Computed values

Rb3Cl2Br (space group P-3m1) by PBEsol+D3 → effective mass of electrons 0.40 m_e
CaCuAsF (space group P4/nmm, #129) by PET-MAD-S 1.6 (machine-learned potential) → modulus of rigidity (Hill average) 31.29 GPa, isotropic Young's modulus in the Voigt–Reuss–Hill (VRH) scheme 81.96 GPa, C11 108.9 GPa, C12 56.16 GPa, C13 58.56 GPa, C33 86.21 GPa
Sr2Zn3Ga4Pb (space group P-4m2, #115), +1.6% uniaxial strain along [110] by WC → density of states within about 0.2 eV of the Fermi energy 0.337 states/eV per atom
Pb2STe (space group R-3m), R-3m order with 38% unlike pairs by r2SCAN → cell volume per atom 30.5 Å³ per atom
calcium thioaluminate (CaAl2S4) (space group I422, #97), +1.6% uniaxial strain along [100], other dimensions held by PBEsol → frequency of the lowest Γ-point optical mode (negative values denote imaginary frequencies) 70.78 1/cm, ⟨ε_∞⟩ 5.202, long-wavelength index of refraction (isotropic average) 2.281
Ni7Pd2 (space group P-62m, #189) by PBEsol → mass per unit volume 9.896 g/cm3, average nearest-neighbor distance 2.407 Å, cell parameter a 6.923 Å, cell length c 2.522 Å, Pd-site bond length averaged over the 11 nearest neighbours 2.543 Å
carbon ditelluride (CTe2) (space group Pnma, #62) by HSE06+D3 → frequency of the lowest Γ-point optical mode (negative values denote imaginary frequencies) 10.14 1/cm
Sr3Tl (space group P4/mmm, #123), on the lattice of Sr3Al by HSE12s → bulk modulus 20 GPa
In2Ga3AlAs6 (space group C222, #21), +3% biaxial strain in the (001) plane, other dimensions held by HSE06 → average nearest-neighbor distance 2.543 Å, smallest first-neighbour distance of aluminum 2.513 Å, longest Al–neighbour distance in the first coordination sphere 2.513 Å
RbZnBi (space group P4/nmm, #129) by r2SCAN → cell volume per atom 33.2 Å³ per atom
C2N2Se (space group Cmce, #64) by HSE06+D3(BJ) → computed bandgap energy 4.90 eV
NbCo3Si5 (space group I-4m2, #119) by PET-OMat-S (machine-learned potential) → E_f -0.43 eV atom⁻¹
SrCd2Cl6 (space group C2/m, #12) by LDA (remark: doubtful) → harmonic average of the effective mass of holes over crystal directions 2.622 m_e
LiSc2NbO6 (space group P21/c) by PBEsol → ⟨ε_∞⟩ 5.061, long-wavelength index of refraction (isotropic average) 2.250
Lu6ZnIn2 (space group P-62m, #189) by PET-OMat-S (machine-learned potential) (remark: without LO-TO splitting) → highest Γ-point phonon frequency 141 1/cm
Pb2FeBiO6 (space group Fm-3m) by optB88-vdW+SOC → net spin moment 0.43 μB per atom
Y3Ta2N5O2 (space group I4/mmm, #139), at 10 GPa by rMS-RPBEl → effective mass of electrons 0.13 m_e
Nb5VCoAu (space group Pmm2) by OFR2 → density of states within about 0.2 eV of the Fermi energy 1.241 states/eV per atom
TlCuTiTe3 (space group P21/m) by PBEsol → density of states within about 0.4 eV of the Fermi energy 0.416 states/eV per atom
ErZrCo2 (space group Fm-3m, #225), -1.5% biaxial strain in the (110) plane by HISS → density of states within about 0.2 eV of the Fermi energy 0.332 states/eV per atom, DOS spin polarization near E_F 41.20 %, maximum spin magnetic moment on a single atom 2.741 μ_B
Au5Ag4Sb (space group P3m1, #156), at 16 GPa by r2SCAN → cell parameter a 4.382 Å, cell length c 10.95 Å, mass per unit volume 14.03 g/cm3, average nearest-neighbor distance 2.636 Å, smallest first-neighbour distance of antimony 2.660 Å, longest Sb–neighbour distance in the first coordination sphere 3.154 Å
Sc3InGa2Al4As10 (space group C2, #5) by PET-MAD-S 1.6 (machine-learned potential) → cell volume per atom 25.0 Å³ per atom
Hg2Mg4SeTe5 (space group P3m1, #156) by r2SCAN → frequency of the lowest Γ-point optical mode (negative values denote imaginary frequencies) 17.48 1/cm
Fe3Cu2 (space group R-3m) by EAM (force field) (remark: not the ground state) → C44 30.70 GPa, Poisson's ratio ν_H in the Hill approximation 0.376, polycrystalline longitudinal sound velocity 4.494 km/s, transverse sound velocity v_t of the polycrystalline aggregate 2.006 km/s, Debye temperature Θ_D from the average sound velocity 295.6 K
ScHfNi4Si2 (space group Amm2) by r²SCAN+rVV10 → density of states within about 0.2 eV of the Fermi energy 0.454 states/eV per atom
V4ZnAlC2 (space group P-6m2), +2% uniaxial strain along [1-100] by HISS → computed bandgap energy 0.00 eV
Ti3InN (space group Pm-3m) by PBEsol → cell volume per atom 14.3 Å³ per atom
Ni5Al6 (space group Immm, #71) by r2SCAN → mass per unit volume 5.494 g/cm3, average nearest-neighbor distance 2.453 Å, cell parameter a 4.000 Å, b 5.768 Å, cell length c 11.93 Å, mean first-shell distance at the Ni site 2.605 Å
tetrafluoroethylene (C2F4) (space group P21/c, #14), at 6 GPa by GW (G₀W₀@r²SCAN) → computed direct gap E_g,dir 9.314 eV
Ti5MoRu4 (space group P4/mmm, #123), +1.5% shear strain between [001] and [110] by r2SCAN → average nearest-neighbor distance 2.642 Å, smallest first-neighbour distance of ruthenium 2.624 Å, longest Ru–neighbour distance in the first coordination sphere 2.699 Å
Sn3GeSe4 (space group P2/c, #13) by PBEsol → cell parameter a 7.175 Å, b 8.278 Å, cell length c 7.166 Å, mass per unit volume 6.164 g/cm3, average nearest-neighbor distance 2.876 Å, conventional unit-cell parameter β 109.5 degrees
MgAl2GeO6 (space group P-3m1, #164), -1.6% biaxial strain in the (0001) plane by G0W0+BSE → RI at 589 nm (incl. excitons) 1.687